Crystal, Case, Theory, Remark, Result
a-SiO2 with an OH site density of 4.1 sites/nm², "reaction O-H* + Ru(EtCp)2 → O-Ru(EtCp)* + EtCpH (Ru(EtCp)2 = bis(ethylcyclopentadienyl)ruthenium) at a full inhibitor layer of (3-aminopropyl)triethoxysilane (bound by APTES + H* → SiC7H18NO2* + C2H6O; 1.4 per nm²), 1.45 nm² cell, gas at 10 Pa", transition-state theory on HSE06-D3(BJ)//r2SCAN+rVV10, not checked against measurements; an unconfirmed saddle; one patch of a glass that a learned potential made; the slab has a lower form; with estimated vibrations, Arrhenius activation energy of the reaction from the adsorbed state (250 °C) 2.90 eV; log10 of the rate constant of the reaction from the adsorbed state in s⁻¹ (250 °C) -16.8; log10 of the reverse rate constant in s⁻¹ (250 °C) 6.8; log10 of the reaction probability per collision (250 °C) -27.6
clean ruthenium (0001) surface, "reaction AlH3(NMe3) → AlH2(NMe3)* + H* (AlH3(NMe3) = trihydrido(trimethylamine)aluminium) at a full inhibitor layer of aniline (bound by aniline → C6H6N* + ½ H2; 1.9 per nm²), less one molecule per cell,, 1.57 nm² cell, gas at 10 Pa", transition-state theory on r2SCAN+rVV10, not checked against measurements; with estimated vibrations, Arrhenius activation energy of the reaction from the adsorbed state (250 °C) 0.16 eV; log10 of the prefactor of the reaction from the adsorbed state in s⁻¹ (250 °C) 13.1; log10 of the rate constant of the reaction from the adsorbed state in s⁻¹ (250 °C) 11.6; log10 of the reaction probability per collision (250 °C) 0.0
bare W(110), "reaction HfCp(NMe2)3 → C11H22HfN3* + H* (by C-H scission; HfCp(NMe2)3 = (cyclopentadienyl)tris(dimethylamido)hafnium) at a full inhibitor layer of iodoethane (bound by EtI → C2H4* + I* + ½ H2; 2.7 per nm²), less one molecule per cell,, 1.48 nm² cell, gas at 10 Pa", transition-state theory on optB88-vdW//r2SCAN+rVV10, "not checked against measurements; an unconfirmed saddle; the inhibitors move aside, over an unknown barrier; the reference layer relaxed to a lower form; with estimated vibrations", Arrhenius activation energy of the reaction from the adsorbed state (250 °C) 0.76 eV; log10 of the rate constant of the reaction from the adsorbed state in s⁻¹ (250 °C) 5.8; log10 of the reverse rate constant in s⁻¹ (250 °C) 0.8; log10 of the reaction probability per collision (250 °C) -5.9
amorphous HfO2 with a surface F density of 6.7 nm⁻², "reaction F* + aniline → NHPh* + HF, 1.19 nm² cell, gas at 10 Pa", transition-state theory on r2SCAN+rVV10, this method missed its lab check on sticking probabilities; includes a rearrangement of the surface; one patch of a glass that a learned potential made; the slab has a lower form, Arrhenius activation energy of the reaction from the adsorbed state (250 °C) 1.99 eV; log10 of the prefactor of the reaction from the adsorbed state in s⁻¹ (250 °C) 12.5; log10 of the rate constant of the reaction from the adsorbed state in s⁻¹ (250 °C) -6.7
β-Si3N4(0001) with 6.0 OH/nm² and 6.0 NH/nm², "reaction Mo(cht)(CO)3 → Mo(cht)(CO)2* + CO (Mo(cht)(CO)3 = tricarbonyl(cycloheptatriene)molybdenum), 1.50 nm² cell, gas at 10 Pa", transition-state theory on ωB97M-V//r2SCAN+rVV10, r2SCAN+rVV10 missed its lab check on sticking probabilities; a higher saddle may lie on the way; the slab has a lower form, Arrhenius activation energy of the reaction from the adsorbed state (250 °C) 1.45 eV; log10 of the rate constant of the reaction from the adsorbed state in s⁻¹ (250 °C) -1.4; log10 of the reverse rate constant in s⁻¹ (250 °C) 5.7; log10 of the reaction probability per collision (250 °C) -12.3
TiN(100) (clean surface), "reaction [C5H7O2]* + Ru(C6H6)(chd) → [C5H7O2]Ru(C6H6)* + chd (Ru(C6H6)(chd) = (benzene)(1,3-cyclohexadiene)ruthenium) at a full inhibitor layer of acetylacetone (enol) (bound by Hacac → C5H7O2* + ½ H2; 3.4 per nm²), 1.78 nm² cell, gas at 10 Pa", transition-state theory on optB88-vdW//r2SCAN+rVV10, "not checked against measurements; from a constrained structure, not a true saddle; its electronic state is in doubt; with estimated vibrations", Arrhenius activation energy of the reaction from the adsorbed state (250 °C) 5.36 eV; log10 of the rate constant of the reaction from the adsorbed state in s⁻¹ (250 °C) -38.6
clean copper (110) surface, "reaction HfCl4 → HfCl3* + Cl*, 1.08 nm² cell, gas at 10 Pa", transition-state theory on optB88-vdW//r2SCAN+rVV10, r2SCAN+rVV10 missed its lab check on sticking probabilities; the saddle may be that of another motion, "Arrhenius activation energy of the reaction from the adsorbed state (250 °C) 0.54 eV; log10 of the rate constant of the reaction from the adsorbed state in s⁻¹ (250 °C) 8.1; log10 of the reverse rate constant in s⁻¹ (250 °C) 10.6; log10 of the forward rate per site in s⁻¹, ignoring the reverse reaction (250 °C) 4.1"
a-Al2O3 with an OH site density of 7.2 sites/nm², "reaction [C2H3O2]* + Mo(MeCp)(CO)2(NO) → [C2H3O2]Mo(MeCp)(CO)(NO)* + CO (Mo(MeCp)(CO)2(NO) = dicarbonyl(methylcyclopentadienyl)(nitrosyl)molybdenum) at a full inhibitor layer of acetic acid (bound by AcOH + OH* → C2H3O2* + H2O; 5.4 per nm²), 1.11 nm² cell, gas at 10 Pa", transition-state theory on r2SCAN+rVV10, "not checked against measurements; from a constrained structure, not a true saddle; one patch of a glass that a learned potential made; the reference layer relaxed to a lower form; the slab has a lower form; with estimated vibrations", Arrhenius activation energy of the reaction from the adsorbed state (250 °C) 1.59 eV; log10 of the prefactor of the reaction from the adsorbed state in s⁻¹ (250 °C) 11.7; log10 of the rate constant of the reaction from the adsorbed state in s⁻¹ (250 °C) -3.6; log10 of the reverse rate constant in s⁻¹ (250 °C) 9.9; log10 of the reaction probability per collision (250 °C) -15.8
a-Ta2O5 with an OH site density of 4.7 sites/nm², "reaction O-H* + MoO2Cl2 → O-MoO2Cl* + HCl at a full inhibitor layer of aniline (bound by aniline + OH* → C6H6N* + H2O; 3.9 per nm²), less one molecule per cell,, 1.27 nm² cell, gas at 10 Pa", transition-state theory on rev-vdW-DF2//r2SCAN+rVV10, not checked against measurements; one patch of a glass that a learned potential made; the slab has a lower form; with estimated vibrations, Arrhenius activation energy of the reaction from the adsorbed state (400 °C) 0.62 eV; log10 of the rate constant of the reaction from the adsorbed state in s⁻¹ (400 °C) 8.5; log10 of the reverse rate constant in s⁻¹ (400 °C) 10.1; log10 of the reaction probability per collision (400 °C) -5.8
clean molybdenum (110) surface, "reaction [C2H5O]* + HfCl4 → Cl* + [C2H5O]HfCl3 at a full inhibitor layer of ethanol (bound by EtOH → C2H5O* + ½ H2; 5.9 per nm²), less one molecule per cell,, 1.54 nm² cell, gas at 10 Pa", transition-state theory on rev-vdW-DF2//r2SCAN+rVV10, "not checked against measurements; from a constrained structure, not a true saddle; its electronic state is in doubt; the reference layer relaxed to a lower form; the top may be a constrained point on the way into the layer; with estimated vibrations", Arrhenius activation energy of the reaction from the adsorbed state (250 °C) 0.84 eV; log10 of the rate constant of the reaction from the adsorbed state in s⁻¹ (250 °C) 4.8
clean platinum (111) surface, "reaction Ru(tmm)(CO)3 → Ru(tmm)(CO)2* + CO* (Ru(tmm)(CO)3 = tricarbonyl(trimethylenemethane)ruthenium) at a full inhibitor layer of butanethiol (bound by BuSH → C4H9S* + ½ H2; 5.4 per nm²), 1.67 nm² cell, gas at 10 Pa", transition-state theory on r2SCAN+rVV10, "not checked against measurements; from a constrained structure, not a true saddle; with estimated vibrations", Arrhenius activation energy of the reaction from the adsorbed state (250 °C) 3.70 eV; log10 of the prefactor of the reaction from the adsorbed state in s⁻¹ (250 °C) 11.8; log10 of the rate constant of the reaction from the adsorbed state in s⁻¹ (250 °C) -23.8; log10 of the reaction probability per collision (250 °C) -38.3